formula & theory & remark & result \\
\hline
junction between Ga0.375In0.625As and Ga0.0625In0.9375P on a (110) Ga0.0625In0.9375P substrate & HSE06 with spin–orbit coupling & - & conduction band lineup (second layer measured from the first layer) 0.327 eV; valence band lineup (first layer measured from the second layer) 0.514 eV; calculated band gap of the first layer 0.571 eV; calculated band gap of the second layer 1.411 eV \\
junction between CdTe0.0625S0.9375 and Hg0.375Mg0.625S0.5625Se0.4375 on a (001) InP substrate & HSE06 with spin–orbit coupling & - & conduction band lineup (second layer measured from the first layer) 0.125 eV; valence band lineup (first layer measured from the second layer) 0.093 eV; calculated band gap of the first layer 1.790 eV; calculated band gap of the second layer 2.008 eV \\
junction between AlSb0.4375As0.5625 and GaSb0.375As0.625 on a (110) InP substrate & HSE06 with spin–orbit coupling & - & conduction band lineup (second layer measured from the first layer) -0.499 eV; valence band lineup (first layer measured from the second layer) -0.476 eV; calculated band gap of the first layer 1.565 eV; calculated band gap of the second layer 0.589 eV \\
junction between PbSn0.75Zr0.25O3 and CaSnO3 on a (001) NdScO3 substrate & a dielectric-dependent hybrid with spin–orbit coupling & this method failed a lab check: barrier for electrons & conduction band lineup (second layer measured from the first layer) 0.105 eV \\